{"formula": "hexagonal La2Ni2GeSi", "sg": "P-6m2", "xc": "PET-OMat-S (machine-learned potential)", "bulk modulus [GPa]": 85}
{"formula": "cubic Y3InN", "sg": "Pm-3m", "xc": "AM05", "bulk modulus [GPa]": 91}
{"formula": "orthorhombic Sr2SnTe3Se", "sg": "Ama2", "xc": "GGA-PBEsol", "bulk modulus [GPa]": 28}
{"formula": "hexagonal NbRu2", "sg": "P-6m2", "xc": "GGA-PBEsol", "bulk modulus [GPa]": 267}
{"formula": "tetragonal Ca4Cd", "sg": "I4/m", "xc": "HSE06", "bulk modulus [GPa]": 20}
{"formula": "Hf2TaSn", "sg": "Cmcm", "xc": "MACE-MPA-0 (machine-learned potential)", "bulk modulus [GPa]": 141}
{"formula": "tetragonal ScCdPt2In2", "sg": "P-4m2", "xc": "GGA-PBEsol", "bulk modulus [GPa]": 104}
{"formula": "trigonal Be2CdZn3Te6", "sg": "P3m1", "xc": "GGA-PBEsol", "bulk modulus [GPa]": 51}